Computed values

At the DD-RSH-CAM level, a niobium-for-magnesium substitution in cubic ordered Mg0.125Zn0.875Se in F-43m, #216 (an ordered alloy) shows a distance from the Nb atom to its nearest neighbour, Se (charge 0) of 2.56 Å and a displacement of the Nb atom from the lattice site (charge 0) of 0.31 Å.